Calculated properties

NiAl2 in C2/m, (001)-plane biaxial strain: -0.75% | DFT (PBE) | theoretical band gap: 0.00 eV
Li2TaVO6 in R-3, keeping the Li2TaAsO6 lattice | r2SCANh | theoretical band gap: 2.40 eV
cubic perovskite SrNbO3 in Pm-3m | LDA (VWN) | theoretical band gap: 0.00 eV
HfZr3Si4S4 in I4mm | DFT (PBE) | theoretical band gap: 0.00 eV